DFT results

When the CdIr$_2$Se$_4$ (111) surface [Fd-3m] is calculated with r2SCAN, the surface energy is 0.9 J/m2. We ran r2SCAN on the CoHfSi (210) surface [Pnma] and found that its work function is 4.4 eV. We ran r2SCAN on the (13-41) surface of Nb6Tc7Al [R-3] and found that its surface energy is 3.1 J/m2. When the cubic NbO$_3$Sr (110) surface is calculated with r2SCAN+rVV10, the surface energy is 1.7 J/m2. When AlLiS$_3$Zn [P2$_1$] is calculated with HSE06, the calculated band gap is 4.4 eV. When FeIr$_2$W [Cmcm] is calculated with r2SCAN, the energy of formation is -0.2 eV/atom. When Hg$_2$Pd$_5$Y [I4/mmm] is calculated with r2SCAN, the energy of formation is -0.5 eV/atom. We ran HSE06 on GdBi7MnGe7Te20 [Cm, No. 8] and found that its calculated band gap is 1.2 eV. When Ba$_2$La$_4$NaNi$_2$Si$_2$Zn$_{16}$ [I4/mmm] is calculated with r2SCAN+rVV10, the volume is 21 Å³/atom. We ran r2SCAN on La$_2$N$_5$Pa$_2$Ti [Immm] and found that its density is 9.14 g/cm³, its energy above competing phases is 190 meV/atom, its cohesive energy is 6.53 eV/atom and its states at Fermi level is 0.62 per eV per atom. We ran r2SCAN on Ge$_5$La$_3$ [Cmcm] and found that its density is 6.76 g/cm³, its energy above competing phases is 50 meV/atom, its cohesive energy is 4.70 eV/atom and its states at Fermi level is 0.65 per eV per atom. We ran a learned potential, in random cells that it relaxed and DFT didn't on B$_2$Co$_5$FeHf$_2$ [P4/mbm] (pair: Fe Hf) and found that its ordering energy by a learned potential, in cells that it relaxed and DFT didn't is 87 meV per atom. We ran r2SCAN on BInLa$_3$ [Pm-3m] and found that its net moment is 0.0 μB/atom. We ran r2SCAN on the (100) surface of Cs15AgPd8I16Cl32 [Imm2] and found that its surface energy is 0.1 J/m2. When calcium tellurite [Pca2$_1$] is calculated with HSE06, the calculated band gap is 4.8 eV. When the Pt$_7$Y$_6$Zn (11-20) surface [R-3] is calculated with r2SCAN, the surface energy is 1.1 J/m2.